Simulation summary

formula	case	theory	remark	result
one N atom on freestanding h-BN monolayer with a V_B defect having its 3 rim sites occupied by substitutional O	at the transition state for passing through	r²SCAN+rVV10	the highest hop lies on one face, not in the crossing; the top is a crossing of two spin states, not a saddle; changing places with one of the sheet's atoms may be far easier	net spin moment 1 μB; size of the largest atomic moment that opposes the main one (in its PAW sphere) 0.18 μB; size of the largest atomic moment (in its PAW sphere) 0.91 μB
Ga vacancy with added 3 H near the interface of Si3N4 on the polar faces of Al0.25Ga0.75N	3.2 Å into the Al0.25Ga0.75N from interface 1, the metal face, (0001), of Al0.25Ga0.75N against Si3N4	HSE	one site in one model	net spin moment (charge state +1) 1 μB; largest Hirshfeld spin of one atom, on N (charge state +1) 0.73 μB
O vacancy with 2 N in place of 2 O beside it near the interface of orthorhombic Hf0.5Zr0.5O2(100) on amorphous Al2O3	0.7 Å into the amorphous Al2O3 from interface 1	HSE	one site in one model	net spin moment (charge state -1) 1 μB; largest Hirshfeld spin of one atom, on Hf (charge state -1) 0.33 μB
As vacancy with 2 added F near the interface of Al2O3 on Ga-terminated GaAs(001)	1.7 Å into the GaAs from interface 1, the upper cation-terminated (001) face of GaAs against Al2O3	HSE	one site in one model	net spin moment (charge state -1) 0.00 μB
an O vacancy with added N near the interface of amorphous HfO2 on amorphous SiO2	2.0 Å into the amorphous HfO2 from interface 1	HSE	one site in one model	net spin moment (charge state +3) 0.00 μB; length of the N atom's shortest bond, to O (charge state +3) 1.403 Å; intrinsic atomic orbital (IAO) charge of the N atom (charge state +3) -0.18 e
near-interfacial V_O defect with one N atom added, a-HfO2 on a-In3GaZn2O8	0.5 Å into the amorphous In3GaZn2O8 from interface 1	HSE	one site in one model; the passivant doesn't stay bonded at the defect	net spin moment (charge state +5) 0.00 μB; length of the N atom's shortest bond, to O (charge state +5) 1.229 Å; intrinsic atomic orbital (IAO) charge of the N atom (charge state +5) 0.32 e
V_O near the GeO2/Ge(111) interface	3.6 Å into the amorphous GeO2 from interface 1, at a site bonded to 2 Ge	HSE	one site in one model	net spin moment (charge state -2) 0.00 μB; shortest distance across the vacancy, Ge-Ge (charge state -2) 4.46 Å
Zn_Hf defect near the interface between amorphous HfO2 and the amorphous InGaZnO4 beneath it	1.3 Å into the amorphous HfO2 from interface 2, at a site bonded to 6 O	HSE	one site in one model	net spin moment (charge state -1) 1 μB; length of the Zn atom's shortest bond, to O (charge state -1) 1.960 Å; intrinsic atomic orbital (IAO) charge of the Zn atom (charge state -1) 1.52 e; largest Hirshfeld spin of one atom, on O (charge state -1) 0.72 μB
O_i near the SiO2/4H-SiC(0001) and (000-1) interfaces (structure model 3)	1.0 Å into the amorphous SiO2 from interface 1, the Si face, (0001), of 4H-SiC against SiO2, bonded to 2 Si at charge 0, bonded to 2 Si at charge -2	HSE	one site in one model; the defect moves or rebonds away from this site	net spin moment (charge state 0) 0.00 μB; length of the O atom's shortest bond, to Si (charge state 0) 1.636 Å; intrinsic atomic orbital (IAO) charge of the O atom (charge state 0) -0.89 e
silicon vacancy (V_Si) in the vicinity of the Si(111)-SiO2 interface	4.0 Å into the Si from interface 1, at a site bonded to 4 Si	HSE	one site in one model	net spin moment (charge state +1) 1 μB; shortest distance across the vacancy, Si-Si (charge state +1) 2.79 Å; largest Hirshfeld spin of one atom, on Si (charge state +1) 0.37 μB
interstitial nitrogen near the interface between amorphous HfO2 and the underlying amorphous InGaZn4O7	0.6 Å into the amorphous HfO2 from interface 2, bonded to 3 O at charge +5, bonded to 1 Hf + 1 In + 1 O + 1 Zn at charge -1	HSE	one site in one model; its depth differs with its charge	net spin moment (charge state +3) 0.00 μB; length of the N atom's shortest bond, to O (charge state +3) 1.357 Å; intrinsic atomic orbital (IAO) charge of the N atom (charge state +3) 0.30 e
fluorine occupying one sulfur site in a single layer of 2H-MoS2 in vacuum with both in-plane lattice constants reduced by 2%	-	HSE	the spin is unsure; such sites, shapes and spins missed their lab check	net spin moment (charge -1) 0.0 μB
an N vacancy near the interface of Al2O3 on Al0.25Ga0.75N(0001)	0.9 Å into the Al0.25Ga0.75N from interface 2, the N face, (000-1), of Al0.25Ga0.75N against Al2O3, at a site bonded to 1 Al + 3 Ga	HSE	one site in one model; the defect moves or rebonds away from this site	net spin moment (charge state +3) 0.00 μB; shortest distance across the vacancy, Ga-Ga (charge state +3) 3.19 Å
interstitial oxygen near the interface between amorphous ZrO2 and the underlying amorphous Al2O3	0.2 Å into the amorphous Al2O3 from interface 2, bonded to 1 Al + 1 O + 2 Zr at charge 0, bonded to 1 Al + 2 Zr at charge -2	HSE	one site in one model	net spin moment (charge state -2) 0.00 μB; length of the O atom's shortest bond, to Al (charge state -2) 1.928 Å; intrinsic atomic orbital (IAO) charge of the O atom (charge state -2) -0.79 e
V_O+NH near the interface of amorphous HfO2 on amorphous In2O3	1.0 Å into the amorphous HfO2 from interface 1	HSE	one site in one model; the passivant doesn't stay bonded at the defect; the defect moves or rebonds away from this site; its depth differs with its charge	net spin moment (charge state +6) 0.00 μB
Si vacancy with 2 extra H atoms near the SiO2/strained-Si0.75Ge0.25(001) interface, strained to Si	3.5 Å into the Si0.75Ge0.25 from interface 1	HSE	one site in one model	net spin moment (charge state -1) 1 μB; largest Hirshfeld spin of one atom, on Si (charge state -1) 0.23 μB